r2SCAN+rVV10 predicts that Sn4TeSe3 (space group Pm) has a mean Bader charge (Sn) of 0.85 e, a mean Bader charge (Te) of -0.70 e and a mean Bader charge (Se) of -0.90 e.
DFT (r2SCAN) gives VMn2Zn (space group No. 123) a quadrupole coupling size (Mn) of 15.4 MHz, a highest NQR line (Mn) of 4.61 MHz, a field gradient Vzz (Zn) of -4.04 ×10²¹ V/m², a field gradient's asymmetry (Zn) of 0.00, a quadrupole coupling size (Zn) of 11.9 MHz and a highest NQR line (Zn) of 3.58 MHz.
r2SCAN+rVV10 predicts that Rb2TaNiS4 (space group No. 70) has a field gradient Vzz (S) of 4.49 ×10²¹ V/m², a field gradient's asymmetry (S) of 0.12, a quadrupole coupling size (S) of 7.54 MHz and a highest NQR line (S) of 3.78 MHz.
DFT (r2SCAN) predicts that Hf3Nb2In3 (space group No. 71) has a formation energy of -0.15 eV/atom.